Compound; Case; Method; Remark; Result
low-density non-crystalline InGaZnO4 (mass density 5.53 g/cm³); Zn atom (bonded to 4 O at 1.92 to 2.04 Å), defect-free, quenched sample 2; r²SCAN; "such values missed their lab check; a learned potential made the glass"; "nuclear quadrupole coupling constant C_Q of ⁶⁷Zn 17.5 MHz; quadrupolar asymmetry parameter η_Q 0.73"
Ga-Zn-O in the amorphous phase (Ga:Zn at. ratio 1:5); "Zn atom (bonded to 4 O; 4.00 Å from the defect) (the lower in coupling of 2 such) at an O vacancy holding one H (charge -1; as H on metal; the missing O was bonded to 1 Ga and 3 Zn; nearest metals Zn at 1.4 Å, Zn at 1.9 Å, Zn at 2.0 Å, Ga at 2.3 Å and Zn at 3.3 Å)"; r²SCAN; "such values missed their lab check; a learned potential made the glass; it may ionize in a larger cell; metals trap two of the electrons, and in HSE06 such forms are almost never as stable as charge +1"; "nuclear quadrupole coupling constant C_Q of ⁶⁷Zn -24.5 MHz; quadrupolar asymmetry parameter η_Q 0.83"
In-Zn-O in the amorphous phase (In:Zn at. ratio 1:3); "Zn atom (with a share of the trapped electrons; neighbours O at 1.94, 2.03 and 2.13 Å; nearest metal Zn at 2.40 Å; 3.83 Å from the defect) at an O vacancy holding one H (charge -1; as H on metal; the missing O was bonded to 2 In and 2 Zn; nearest metals Zn at 1.8 Å, In at 2.0 Å, In at 2.3 Å, Zn at 2.4 Å and Zn at 3.3 Å)"; r²SCAN; "such values missed their lab check; a learned potential made the glass; it may ionize in a larger cell; metals trap two of the electrons, and in HSE06 such forms are almost never as stable as charge +1"; "nuclear quadrupole coupling constant C_Q of ⁶⁷Zn 16.2 MHz; quadrupolar asymmetry parameter η_Q 0.41"
a-In–Ga–Zn–O with cation ratio In:Ga:Zn = 2:1:1; Zn atom (bonded to 4 O at 1.95 to 2.03 Å), defect-free, quenched sample 1; HSE06 on r²SCAN geometries; "such values missed their lab check; a learned potential made the glass"; nuclear quadrupole coupling constant C_Q of ⁶⁷Zn -20.9 MHz
a-In–Ga–Zn–O with cation ratio In:Ga:Zn = 1:3:6; Zn atom (bonded to 4 O at 1.92 to 2.00 Å), defect-free, quenched sample 1; r²SCAN with semicore states; "such values missed their lab check; a learned potential made the glass; the sign means little, as η is near 1"; nuclear quadrupole coupling constant C_Q of ⁶⁷Zn -11.2 MHz
amorphous In-Zn oxide (In:Zn = 1:1); "Zn atom (bonded to 4 O; 3.00 Å from the defect) at interstitial H (charge -1; as H on metal; nearest metals Zn at 1.8 Å, In at 1.9 Å, Zn at 2.0 Å, Zn at 3.0 Å and In at 3.1 Å)"; LAK on r²SCAN geometries; "such values missed their lab check; a learned potential made the glass; it may ionize in a larger cell; usually not the lowest form at this charge"; nuclear quadrupole coupling constant C_Q of ⁶⁷Zn -18.3 MHz
amorphous In-Ga-Zn oxide (In:Ga:Zn = 1:1:2); "Zn atom (bonded to 4 O; 3.91 Å from the defect) at an O vacancy holding one H (charge +1; as H on metal; the missing O was bonded to 1 In, 1 Ga and 2 Zn; nearest metals Zn at 1.6 Å, In at 2.0 Å, Ga at 2.5 Å, Zn at 3.1 Å and Zn at 3.3 Å)"; HSE06 on r²SCAN geometries; "such values missed their lab check; a learned potential made the glass; includes a lasting rearrangement of the glass"; nuclear quadrupole coupling constant C_Q of ⁶⁷Zn -12.9 MHz
a-In–Ga–Zn–O with cation ratio In:Ga:Zn = 2:1:2; "Zn atom (bonded to 4 O; 2.38 Å from the defect) at interstitial H (charge +1; as a hydroxyl; nearest metals Zn at 2.4 Å, Zn at 2.5 Å, In at 2.8 Å, Ga at 3.0 Å and In at 3.1 Å)"; LAK on r²SCAN geometries; "such values missed their lab check; a learned potential made the glass"; nuclear quadrupole coupling constant C_Q of ⁶⁷Zn -20.1 MHz
In-Zn-O in the amorphous phase (In:Zn at. ratio 1:5); "Zn atom (bonded to 4 O; 2.56 Å from the defect) at interstitial H (charge +1; as a hydroxyl; nearest metals Zn at 2.4 Å, Zn at 2.5 Å, Zn at 2.6 Å, Zn at 2.6 Å and Zn at 2.7 Å)"; LAK on r²SCAN geometries; "such values missed their lab check; a learned potential made the glass; includes a lasting rearrangement of the glass"; nuclear quadrupole coupling constant C_Q of ⁶⁷Zn 29.5 MHz
a-In–Ga–Zn–O with cation ratio In:Ga:Zn = 2:2:1; Zn atom (bonded to 5 O at 2.02 to 2.24 Å), defect-free, quenched sample 1; r²SCAN; "such values missed their lab check; a learned potential made the glass"; "nuclear quadrupole coupling constant C_Q of ⁶⁷Zn 10.5 MHz; quadrupolar asymmetry parameter η_Q 0.48"
a-In–Ga–Zn–O with cation ratio In:Ga:Zn = 5:1:3; "Zn atom (bonded to 4 O; 2.99 Å from the defect) at an O vacancy (charge +2; the missing O was bonded to 1 Ga and 2 Zn; nearest metals Zn at 2.4 Å, Ga at 2.5 Å, Zn at 2.7 Å, Zn at 3.0 Å and Zn at 3.4 Å)"; r²SCAN; "such values missed their lab check; a learned potential made the glass; includes a lasting rearrangement of the glass"; "nuclear quadrupole coupling constant C_Q of ⁶⁷Zn 23.6 MHz; quadrupolar asymmetry parameter η_Q 0.60"
a-In–Ga–Zn–O with cation ratio In:Ga:Zn = 1:1:4; "Zn atom (bonded to 4 O; 3.58 Å from the defect) at an O vacancy (charge 0; the missing O was bonded to 1 In, 1 Ga and 1 Zn; nearest metals Ga at 1.4 Å, In at 1.8 Å, Zn at 2.5 Å, In at 3.5 Å and In at 3.5 Å)"; r²SCAN; "such values missed their lab check; a learned potential made the glass"; "nuclear quadrupole coupling constant C_Q of ⁶⁷Zn 24.8 MHz; quadrupolar asymmetry parameter η_Q 0.55"